DFT results

Q: What does RPBE on rescaled r2SCAN geometries give for a free-standing 0.78 nm diameter [110] nanowire of NbP in I41md (14 atoms per repeat, as Nb7P7) (remark: this method missed its lab check on elements' work functions)?
A: The work function Φ is 3.89 eV.